Computed values

## Sr₃HfMn₂O₉ (strontium hafnium manganese oxide) in P-3m1
SevenNet-l3i5 (machine-learned potential) results
remark: without LO-TO splitting
top optical phonon: 786 cm-1

## Zr2MnFeIr2Al2 in P-4m2
DFT-PBEsol results
remark: without LO-TO splitting
top optical phonon: 344 cm-1

## AgCu₂Sn₄ intermetallic in C2/m
DFT-PBEsol results
remark: without LO-TO splitting
top optical phonon: 166 cm-1

## Nb₄AlGeC₂ in P-6m2
PET-OMat-S (machine-learned potential) results
remark: without LO-TO splitting
top optical phonon: 623 cm-1

## Zn6S5Te in R3
Stillinger-Weber (force field) results
remark: without LO-TO splitting
top optical phonon: 454 cm-1

## Ti₃MoIr₄ intermetallic in R-3m
MACE-MPA-0 (machine-learned potential) results
remark: without LO-TO splitting
top optical phonon: 287 cm-1

## ScPt₂Co intermetallic in P4/mmm
SevenNet-l3i5 (machine-learned potential) results
remark: without LO-TO splitting
top optical phonon: 260 cm-1

## Ta₂Ir₁₂AlGa intermetallic in I4/mmm
PET-OMat-S (machine-learned potential) results
remark: without LO-TO splitting
top optical phonon: 264 cm-1

## PbAu₂GeO₄ in I222
MACE-MPA-0 (machine-learned potential) results
remark: without LO-TO splitting
top optical phonon: 603 cm-1

## Sr2IrGa2 in C2/m
MACE-MPA-0 (machine-learned potential) results
remark: without LO-TO splitting
top optical phonon: 183 cm-1

## ZrTa₅C₃Ge₃ in P3m1
MACE-MPA-0 (machine-learned potential) results
remark: without LO-TO splitting
top optical phonon: 600 cm-1

## Ca₂ZnS₃ (calcium zinc sulfide) in P-3m1
DFT-r2SCAN results
remark: without LO-TO splitting
top optical phonon: 332 cm-1

## Li₇Ga intermetallic in P-1
DFT-HSE06 results
remark: without LO-TO splitting
top optical phonon: 379 cm-1

## Mo₃Pd₅ intermetallic in Pmm2
EAM (force field) results
remark: without LO-TO splitting
top optical phonon: 202 cm-1

## NaMgAsO4 in I-4
SevenNet-0 (machine-learned potential) results
remark: without LO-TO splitting
top optical phonon: 803 cm-1

## EuAgTeF in P4/nmm
DFT-PBEsol results
remark: without LO-TO splitting
top optical phonon: 246 cm-1

## B1 YN, (110) plane strained biaxially by -1.6%
DFT-HSE06 results
remark: without LO-TO splitting
top optical phonon: 264 cm-1

## Fe₃CoPt₂Ni₂ intermetallic in Pmmm
EAM (force field) results
remark: without LO-TO splitting
top optical phonon: 278 cm-1

## La₄Co₂Cu intermetallic in R-3m
MACE-MPA-0 (machine-learned potential) results
remark: without LO-TO splitting
top optical phonon: 152 cm-1

## Ag7Al in I4/mmm
EAM (force field) results
remark: without LO-TO splitting
top optical phonon: 223 cm-1

## Sc2TlInSe4 in P2/m
PET-MAD-S 1.6 (machine-learned potential) results
remark: without LO-TO splitting
top optical phonon: 269 cm-1

## Cs3KRb2Se6 in Imm2
SevenNet-l3i5 (machine-learned potential) results
remark: without LO-TO splitting
top optical phonon: 288 cm-1

## HgGe₂SnSe₄ in Cmmm
PET-OMat-S (machine-learned potential) results
remark: without LO-TO splitting
top optical phonon: 146 cm-1

## Fe₃Pt₂Co₃ intermetallic in P-4m2
EAM (force field) results
remark: without LO-TO splitting
top optical phonon: 276 cm-1